monoclinic chromium tantalate (P2/c) was studied in HSE06, where its Raman scattering efficiency of the strongest peak above 50 cm⁻¹ (HSE06) equals 98.1 10⁻⁹ per cm and steradian, its sum of HSE06 scattering efficiencies of all Raman peaks above 50 cm⁻¹ excluding longitudinal optical phonons equals 756.2 10⁻⁹ per cm and steradian, its integrated intensity of the strongest Raman mode normalized to the total spectral area, calculated with HSE06 equals 13 % and its highest Γ-point phonon frequency without LO–TO splitting (HSE06) equals 839 1/cm.
rhombohedral bismuth ferrite was studied in HSE06, where its Raman scattering efficiency of the strongest peak above 50 cm⁻¹ (HSE06) equals 799.8 10⁻⁹ per cm and steradian, its sum of HSE06 scattering efficiencies of all Raman peaks above 50 cm⁻¹ excluding longitudinal optical phonons equals 3056.8 10⁻⁹ per cm and steradian, its integrated intensity of the strongest Raman mode normalized to the total spectral area, calculated with HSE06 equals 26 % and its highest Γ-point phonon frequency without LO–TO splitting (HSE06) equals 674 1/cm. Experimentally, it has a highest zone-centre phonon of 525 cm⁻¹ (rhombohedral R3c, bulk sample, E mode, Raman spectroscopy).